* IrAl2 (space group Fm-3m): r2SCAN bulk modulus 153 GPa
* Li6Ni2CuN3 (space group P-3m1): r2SCAN bulk modulus 81 GPa
* Ca4HfSi4O14·5H2O (space group P1): r2SCAN+rVV10 bulk modulus 87 GPa
* ZrTiZn4 (space group F-43m): r2SCAN bulk modulus 116 GPa
* CsCl-type MnNi: r2SCAN bulk modulus 150 GPa
* Sb2B3N3TeI (space group P321): r2SCAN+rVV10 bulk modulus 51 GPa
* SrCaFe3RuSi4 (space group P4/nmm): r2SCAN bulk modulus 83 GPa
* Re2Ru3Ir7 (space group Amm2): r2SCAN bulk modulus 380 GPa
* CuFeVO5 (space group Pnma): r2SCAN bulk modulus 123 GPa
* CuZn9O10 (space group P1): r2SCAN bulk modulus 147 GPa
* NaBa2Fe3O7 (space group P-421m): r2SCAN+U bulk modulus 91 GPa
* ThFe2GeC (space group Cmcm): PBEsol bulk modulus 186 GPa
* Ca6AuO8 (space group I4/mmm): r2SCAN bulk modulus 106 GPa
* GdFeO3-type TmVO3: r2SCAN+U bulk modulus 208 GPa
* Bi2ZnTiO6 (space group Cm): r2SCAN+D4 bulk modulus 79 GPa
* Li2CuVO4 (space group Imma): r2SCAN+U bulk modulus 114 GPa